Calculated properties

r²SCAN+rVV10 predicts that the reaction Hf(MeCp)2Me(OMe) → Hf(MeCp)2(OMe)* + Me* (Hf(MeCp)2Me(OMe) = methoxo(methyl)bis(methylcyclopentadienyl)hafnium) at a full inhibitor layer of (dimethylamino)trimethylsilane (bound by SiMe3(NMe2) → SiC5H14N* + ½ H2; 2.0 per nm²) on W(110) (clean surface) (in-plane cell area 1.48 nm²) (remark: not checked against measurements; a product has no bond to the surface, and might desorb; the inhibitors move aside, over an unknown barrier) has a reaction energy to the adsorbed products, relative to the separated reactants of -0.16 eV.

scalar-relativistic ωB97M-V predicts that a pair of neutral Be and Sb atoms in vacuum (ΔE = E_pair − ΣE_atom, lowest electronic state identified) (remark: not checked against measurements) has an interaction energy at a separation of 0.125 Å of 9322.0 eV, an interaction energy at a separation of 0.15 Å of 6804.0 eV, an interaction energy at a separation of 0.2 Å of 4032.5 eV, an interaction energy at a separation of 0.25 Å of 2554.2 eV, an interaction energy at a separation of 0.3 Å of 1686.0 eV and an interaction energy at a separation of 0.35 Å of 1160.7 eV.